DFT results

Formula, Space group, System, Method, Remark, Result
WMoS3Se, P2/m, "sheet, 1 layer", LAK, doubtful, ionization potential 5.6 eV
AgZn4In, "F-43m, #216", -, DFT-r2SCAN, -, cell length a 7.321 Å
La3IrNi2Sn3, P-62m, "(10-10) surface, 12.8 Å film", r2SCAN+rVV10, -, computed band gap 0.0 eV
Al2B3N5, "I-4m2, #119", "substitutional gallium impurity at the boron site (Ga_B) (site 2 of 2), 16.7% Ga substitution", DFT-HSE06, -, computed max. energy gap near E_F 3.997 eV; computed E_gap (HOMO-LUMO) 3.997 eV
SrSn2Te3(010) slab, "C2/m, #12", 6.8 Å thin film, r2SCAN+SOC, -, work function φ 4.9 eV
CsCl-type RhIn, -, "substitutional aluminum impurity at the indium site (Al_In), 1-in-16 replacement", DFT-r2SCAN, -, substitution energy E_sub -0.9 eV
InGa3P2As2, "Pmm2, #25", -, DFT-HSE06, -, computed max. energy gap near E_F 1.615 eV; computed E_gap (HOMO-LUMO) 1.615 eV
Nb5CrCN5, Pm, "Ti substituting for Nb (site 2 of 5), 1 in 10", r2SCAN+rVV10, not the ground state, DOS within ~0.4 eV of E_F 0.373 states/eV per atom; spin polarization ratio near the Fermi energy 6.42 %; total spin magnetic moment of the cell 5.747 μ_B; maximum site-projected spin moment 2.722 μ_B
PtTe, "P4_2/mmc, #131", -, DFT-PBEsol, -, E_f -0.2 eV/atom
CrNi2(001) slab, "I4/mmm, #139", 21.3 Å thin film, MVS, -, work function φ 4.5 eV
Li2CrF6, "P4_2/mnm, #136", "substitutional zinc impurity at the lithium site (Zn_Li), 1-in-8 replacement", DFT-r2SCAN, -, "cell length a 4.580 Å; c-axis length 8.884 Å; ⟨d_NN⟩ (dopant site, 6-fold coordination) 2.017 Å; ΔV_atom/V_atom 1.655 %"
MgCoCrS4, "Imma, #74", "neutral cobalt-site vacancy (V_Co), 28-atom cell, μ_i = μ_i(pure element)", PET-OMat-S (machine-learned potential), -, defect formation energy 2.7 eV